r2SCAN run on monoclinic Ti8VGe2 (C2/m, no. 12) finished: Ti 3d PDOS at EF (states/eV/Ti atom) = 0.91, V 3d PDOS at EF (states/eV/V atom) = 0.55, Ge 4s PDOS at EF (states/eV/Ge atom) = 0.013, Ge 4p PDOS at EF (states/eV/Ge atom) = 0.13
r2SCAN run on tetragonal La2Au3Al4Sb (P-4m2, no. 115) finished: EFG tensor eigenvalue Vzz for La = -6.20 ×10²¹ V/m², asymmetry parameter η of the La EFG tensor = 0.87, magnitude of CQ(La) = 30.9 MHz, highest-frequency La NQR line = 6.08 MHz, EFG tensor eigenvalue Vzz for Sb = -18.4 ×10²¹ V/m², asymmetry parameter η of the Sb EFG tensor = 0.00
r2SCAN run on monoclinic Ca2Pt2Ga3Sn (Cm, no. 8) finished: volume-specific absorption cross-section σ_abs/V of a small sphere in H₂O (400–700 nm) = 18 μm²/μm³, volume-specific absorption cross-section σ_abs/V of a small sphere in H₂O (700–1350 nm) = 6.2 μm²/μm³
r²SCAN shifted to the HSE06 gap + SOC run on Tl2Mg3Br8 (C2/m) finished: direct absorption onset at α = 1 μm⁻¹ = 4.20 eV, calculated absorption onset relative to the band gap = 0.01 eV, direct absorption onset at α = 10 μm⁻¹ = 4.48 eV, α_dir(589 nm) = 0.00 per μm, photovoltaic efficiency limit of a 0.5 μm film from direct optical transitions = 0.0 %
r²SCAN+rVV10 run on CuH8C10O4F6 (P-1) finished: average Cu Bader charge = 1.20 e, average H Bader charge = 0.08 e, average C Bader charge = 0.69 e, average O Bader charge = -1.18 e, average F Bader charge = -0.68 e
r2SCAN run on tetragonal Cu2AuGaS4 (I-42m, no. 121) finished: calculated bandgap = 0.00 eV
r2SCAN run on monoclinic Mg4Ir2In5 (P2/m, no. 10) finished: stiffness matrix element C44 = 23.7 GPa, stiffness matrix element C55 = 23.6 GPa, stiffness matrix element C66 = 16.5 GPa, stiffness matrix element C15 = -10.9 GPa, stiffness matrix element C25 = 7.7 GPa, stiffness matrix element C35 = -2.9 GPa
r2SCAN run on orthorhombic Hf3AuC (Cmcm, no. 63) finished: shear modulus = 89.5 GPa, modulus of elasticity in tension = 228 GPa, Poisson ratio = 0.27, mass per unit volume = 14.2 g/cm³, hydrostatic bulk modulus = 168 GPa, universal anisotropic index = 0.13